Calculated properties

Within r²SCAN, YNiP2 [I-4m2] is found to have a volume of 17 Å³/atom.

Within r²SCAN, KScO2 [P63/mmc] is found to have a volume of 14 Å³/atom.

Within r²SCAN+U, melilite-type MnBa2Ge2O7 is found to have a volume of 17 Å³/atom.

tetragonal Zn4Au8Sc [I4/mmm, No. 139] was studied in r²SCAN, where its volume equals 17 Å³/atom.

tetragonal silver tetrachlorogallate [I-4, No. 82] was studied in r²SCAN+rVV10, where its volume equals 27 Å³/atom.

Within r²SCAN, monoclinic CuPd2Ca2 [C2/c, No. 15] is found to have a volume of 20 Å³/atom.

K2TiF5 [Pnma] was studied in r²SCAN+U, where its volume equals 15 Å³/atom.

rhombohedral AlIr3La2 [R-3m, No. 166] was studied in r²SCAN, where its volume equals 19 Å³/atom.

Ba6PdIn [C2/m] was studied in r²SCAN+rVV10, where its volume equals 53 Å³/atom.

Within r²SCAN, Cr5S8 [C2/m] is found to have a volume of 17 Å³/atom.

AuNp(PO4)2 [P-1] was studied in r²SCAN, where its volume equals 17 Å³/atom.

Within r²SCAN+rVV10, monoclinic PbBa5S6 [C2/m, No. 12] is found to have a volume of 32 Å³/atom.

triclinic KCsSiTeSe2 [P-1, No. 2] was studied in r²SCAN+rVV10, where its volume equals 36 Å³/atom.

Within r²SCAN, tetragonal Sn3AuRh4La2 [P-4m2, No. 115] is found to have a volume of 21 Å³/atom.

tetragonal BiZn2Zr5 [I4/mcm, No. 140] was studied in r²SCAN, where its volume equals 21 Å³/atom.

orthorhombic GaRuMg [Amm2, No. 38] was studied in r²SCAN, where its volume equals 15 Å³/atom.

monoclinic FeSnP2O8 [P21/m, No. 11] was studied in r²SCAN+U, where its volume equals 12 Å³/atom.

Within r²SCAN+rVV10, rhombohedral BiAg2CsCl6 [R3, No. 146] is found to have a volume of 28 Å³/atom.

hexagonal Ta3LiB8 [P6/mmm, No. 191] was studied in r²SCAN, where its volume equals 9 Å³/atom.

Within r²SCAN+rVV10, monoclinic P2Se [P21/m, No. 11] is found to have a volume of 21 Å³/atom.

Within r²SCAN+rVV10, orthorhombic Yb2PbSe4 [Pnma, No. 62] is found to have a volume of 27 Å³/atom.

Within r²SCAN, cubic Al2RuTa3C [Fd-3m, No. 227] is found to have a volume of 14 Å³/atom.

monoclinic NiScP [P21/m, No. 11] was studied in r²SCAN, where its volume equals 14 Å³/atom.

PuP2S6 [P42/m] was studied in r²SCAN+rVV10, where its volume equals 25 Å³/atom.

trigonal NdCaCsBr6 [P-31c, No. 163] was studied in r²SCAN+rVV10, where its volume equals 41 Å³/atom.

tetragonal AuAg3Ca [I4mm, No. 107] was studied in r²SCAN, where its volume equals 21 Å³/atom.

Within r²SCAN, Ir3Ga7 [Im-3m] is found to have a volume of 17 Å³/atom.

Within r²SCAN+rVV10, trigonal GaBaAs [P3m1, No. 156] is found to have a volume of 28 Å³/atom.

Within r²SCAN, cubic Pt4CaGe12 [Im-3, No. 204] is found to have a volume of 19 Å³/atom.

Within r²SCAN, cubic Np3PbCs4O12 [Im-3m, No. 229] is found to have a volume of 17 Å³/atom.

rhombohedral Ru4VSc3 [R-3m, No. 166] was studied in r²SCAN, where its volume equals 15 Å³/atom.

Within r²SCAN, orthorhombic InZn2Y2 [Cmmm, No. 65] is found to have a volume of 23 Å³/atom.